DFT results

r2SCAN shifted to the HSE06 gap run on NdBi(PO4)2 (I-4m2, #119) finished: long-wavelength limit of the optical refractive index n_∞ = 1.86, ion-clamped dielectric constant = 3.44, real part of the complex refractive index at 589 nm = 1.88, birefringence Δn at long wavelengths = 0.092, refractive-index anisotropy at 589 nm = 0.095, V-number = 44
r2SCAN+rVV10 run on Cu2NpCl6 (P2_1/c, #14) finished: magnetic moment at the Cu site = -0.05 Bohr magnetons, magnetic moment at the Np site = 2.95 Bohr magnetons
r²SCAN run on Au6Zn8Ga (R-3, #148) finished: number of 4p electrons per gallium atom in filled states = 2.8, band center ε_4p − E_F of occupied Ga states = -3.94 eV
r2SCAN+rVV10 run on Y2MgSe4 (Pnma, #62) finished: electron band mass = 0.66 mₑ